Mg₂Ga₃ [P4/mbm, tetragonal] / r2SCAN / bandwidth of hyperbolic dispersion: 0.00 eV / mean ε2 over 800–2500 nm (interband only, no Drude term): 39
Sc6Cu2Zn [Immm] / r2SCAN / bandwidth of hyperbolic dispersion: 0.00 eV / mean ε2 over 800–2500 nm (interband only, no Drude term): 44
MgZrPd₂Ga₂ [P-3m1, trigonal] / r2SCAN / bandwidth of hyperbolic dispersion: 0.00 eV / mean ε2 over 800–2500 nm (interband only, no Drude term): 19
NiGeTe₄ [P2/m, monoclinic] / r²SCAN+rVV10 / bandwidth of hyperbolic dispersion: 0.00 eV / mean ε2 over 800–2500 nm (interband only, no Drude term): 36
Nb₄SiC₂S [P-6m2, hexagonal] / r2SCAN / bandwidth of hyperbolic dispersion: 0.00 eV / mean ε2 over 800–2500 nm (interband only, no Drude term): 45
Ca₃Ag₂In₉ [Immm, orthorhombic] / r2SCAN / bandwidth of hyperbolic dispersion: 0.00 eV / mean ε2 over 800–2500 nm (interband only, no Drude term): 46
Ba₃Mg₂Au₄ [C2/m, monoclinic] / r2SCAN / bandwidth of hyperbolic dispersion: 0.00 eV / mean ε2 over 800–2500 nm (interband only, no Drude term): 31
Pd₈Pt₂Bi [C2/m, monoclinic] / r2SCAN / bandwidth of hyperbolic dispersion: 0.00 eV / mean ε2 over 800–2500 nm (interband only, no Drude term): 68
SbTe2 [Cmce] / r²SCAN+rVV10 / bandwidth of hyperbolic dispersion: 0.02 eV / mean ε2 over 800–2500 nm (interband only, no Drude term): 23
Mg6In2Sn [P42/mnm] / r2SCAN / bandwidth of hyperbolic dispersion: 0.00 eV / mean ε2 over 800–2500 nm (interband only, no Drude term): 69
VO₂Te [C2/m, monoclinic] / r²SCAN+U+rVV10 / bandwidth of hyperbolic dispersion: 2.97 eV / mean ε2 over 800–2500 nm (interband only, no Drude term): 2.4
SrAlF₆ [R-3m, rhombohedral] / r2SCAN / bandwidth of hyperbolic dispersion: 0.16 eV / mean ε2 over 800–2500 nm (interband only, no Drude term): 2.9
Y₂NiSn [P2₁/m, monoclinic] / r2SCAN / bandwidth of hyperbolic dispersion: 0.00 eV / mean ε2 over 800–2500 nm (interband only, no Drude term): 29
Sr₂Mg₃Ga₂ [C2/m, monoclinic] / r2SCAN / bandwidth of hyperbolic dispersion: 0.00 eV / mean ε2 over 800–2500 nm (interband only, no Drude term): 35
NiPtTe2 [R3m] / r²SCAN+rVV10 / bandwidth of hyperbolic dispersion: 0.00 eV / mean ε2 over 800–2500 nm (interband only, no Drude term): 32
La4SbPTe2 [P2/m] / r²SCAN+rVV10 / bandwidth of hyperbolic dispersion: 0.00 eV / mean ε2 over 800–2500 nm (interband only, no Drude term): 4.6